With transition-state theory on HSE06-D3(BJ)//r2SCAN+rVV10 with a ωB97M-V cluster correction, we obtain for the reaction SiHCl3(g) → SiCl3* + H* (dissociative adsorption) at the two atoms of one dimer (bare Si and bare Si) on hydrogen-passivated (2×1) reconstruction of the silicon (001) surface, outside the reaction site (2.36 nm² surface cell) (remark: r2SCAN+rVV10 missed its lab check on barriers) a log10 of the rate constant of crossing the barrier in s⁻¹ (from the adsorbed state, 800 °C) of 9.9 and a log10 of the rate constant of crossing the barrier in s⁻¹ (from the adsorbed state, 1000 °C) of 10.2.

With transition-state theory on HSE06-D3(BJ)//r2SCAN+rVV10, we obtain for the reaction O-SiPh(OMe)2* + H2O → O-Si(OH)(OMe)2* + C6H6 (co-reactant's ligand exchange; following O-H* + SiPh(OMe)3 → O-SiPh(OMe)2* + MeOH; the grafted Si is bonded to one O of the surface) on α-cristobalite SiO₂(101) surface with a single-silanol density of 4.9 nm⁻² (1.63 nm² surface cell) (remark: r2SCAN+rVV10 missed its lab check on barriers) a log10 of the rate constant of crossing the barrier in s⁻¹ (from the adsorbed state, 300 °C) of -6.3 and a log10 of the rate constant of crossing the barrier in s⁻¹ (from the adsorbed state, 400 °C) of -3.5.

Calculations on the reaction CH3* + H* → CH4(g) (recombinative desorption) at neighbouring atoms of two dimers in one row (Si-CH3 and Ge-H) on otherwise bare Si(001)-(2×1) (2.36 nm² surface cell) with transition-state theory on rev-vdW-DF2//r2SCAN+rVV10 (remark: r2SCAN+rVV10 missed its lab check on barriers) yield a log10 of the rate constant of crossing the barrier in s⁻¹ (400 °C) of -2.7, a log10 of the rate constant of crossing the barrier in s⁻¹ (600 °C) of 0.9, a log10 of the rate constant of crossing the barrier in s⁻¹ (800 °C) of 3.2 and a log10 of the rate constant of crossing the barrier in s⁻¹ (1000 °C) of 4.7.

With transition-state theory on rev-vdW-DF2//r2SCAN+rVV10, we obtain for the reaction C2H5* → H* + C2H4(g) (β-hydride elimination; the group's β H atom goes to a surface Ge atom that is two bonds from its site) at the two atoms of one dimer (Ge-C2H5 and Ge-H) on otherwise bare Ge(001)-(2×1) (2.56 nm² surface cell) (remark: not checked against measurements; the products lie above the transition state) a log10 of the rate constant of crossing the barrier in s⁻¹ (300 °C) of -0.5, a log10 of the rate constant of crossing the barrier in s⁻¹ (400 °C) of 1.6 and a log10 of the rate constant of crossing the barrier in s⁻¹ (500 °C) of 3.1.